Computed values

compound & system & functional & remark & log10(R_Ru(0001)/R_HfO2) for uptake at 150 °C & log10(R_Ru(0001)/R_HfO2) for uptake at 250 °C & log10(R_Ru(0001)/R_HfO2) for uptake at 350 °C \\
\hline
bare Ru(0001) vs. a-HfO2 (6.7 OH/nm²) & initial uptake of (cyclopentadienyl)tris(dimethylamido)hafnium after the inhibitor 3-hexyne (100 Pa; a layer with a one-molecule gap in each cell wherever it stays), precursor pressure of 10 Pa & transition-state theory on optB88-vdW//r2SCAN+rVV10 (no better than guessing on published processes) & r2SCAN+rVV10 missed its lab check on sticking probabilities; first steps on ideal surfaces, not a film's selectivity; one patch of a glass that a learned potential made; this approach missed its lab check on selectivity; uptake on Ru(0001) is rough & -13.0 & -12.6 & -12.3 \\